Simulation summary

DFT-PBEsol gives GeHg3S2Se2 (Cmmm) an E_form of -0.1 eV atom⁻¹.

BEEF-vdW gives AsLu8P3Sb4 (I4/mmm) (remark: doubtful: it includes the strain energy of another functional's geometry) an E_form of -1.1 eV atom⁻¹.

r²SCAN+D4 predicts that C12H24As2Te2 (P-1) (remark: doubtful: it includes the strain energy of another functional's geometry) has an E_form of 0.0 eV atom⁻¹.

DFT-PBEsol predicts that BaIn (Pm-3m) has an E_form of -0.4 eV atom⁻¹.

DFT-PBEsol gives Mg3Sn2S3Te2 (R3m) an E_form of -0.8 eV atom⁻¹.

DFT-HSE06 gives AgCo4Cu (Amm2) an E_form of 0.1 eV atom⁻¹.

DFT-r2SCAN gives ScTi2B6 (P6/mmm) an E_form of -1.0 eV atom⁻¹.

r²SCAN+D3(BJ) predicts that Ga2In2SSe3 (Pm) has an E_form of -0.7 eV atom⁻¹.